First-principles data

RbHPO3F in No. 14; r²SCAN shifted to the HSE06 gap; principal refractive index at 589 nm (axis inclined 15° to c) 1.46; refractive index n_b at 589 nm 1.48; index of refraction at 589 nm along a principal axis tilted 51° from a 1.49